At the HSE06 + SOC level, electrons in BiGa2S4 (space group P4/nnc) shows a Seebeck coefficient at 600 K (doping 1e+18 per cm³) of -696 μV/K, a Seebeck coefficient at 600 K (doping 1e+19 per cm³) of -497 μV/K, a Seebeck coefficient at 600 K (doping 1e+20 per cm³) of -297 μV/K and a Seebeck coefficient at 600 K (doping 1e+21 per cm³) of -87 μV/K. At the r2SCAN+rVV10 level, BrCr2IS2 (space group Pmm2, No. 25) (at 600 kelvin) shows a lattice thermal conductivity of 3.6 W/(m K), an isotopically pure lattice thermal conductivity of 3.6 W/(m K), a lattice thermal conductivity in 100 nm grains of 2.8 W/(m K), a lattice thermal diffusivity of 2.1 mm²/s, an isochoric heat capacity of 1.69 MJ/(m³ K) and a heat capacity weighted anharmonic linewidth percent of frequency of 2.3. At the r²SCAN level, AgPSr (space group P63/mmc, No. 194) shows a mean electronic permittivity of 11.04. At the r²SCAN level, BaO5Sr4 (space group C2/m, No. 12) shows a mean longitudinal polar phonon of 55 meV.